At the DFT-PBE level, the (10-10) surface of intermetallic NaHg2 (P6/mmm, No. 191) (13.5 Å film) shows a surface formation energy of 0.4 J/m^2.
According to PET-OMat-S (machine-learned potential), the (110) surface of molybdenum cobalt silicide MoCoSi (F-43m, No. 216) (3.9 Å film) has a surface formation energy of 2.0 J/m^2.